Computed values

bare, unpassivated (10-10) GaN, surface Ga atom (bonded to 3 N, and to O of the adsorbate; 0.1 Å above the adsorbate-free surface's top heavy atom) beside reacted iPrOH (split into C3H7O (on Ga) and H (on N)), at a coverage of 1.01/nm²; r²SCAN+rVV10 (remark: other products may be lower); smallest bonded Ga–N distance 1.94 Å; Ga-N bond length (max) 1.96 Å; distance from surface Ga to the bonded O atom of the adsorbate 1.80 Å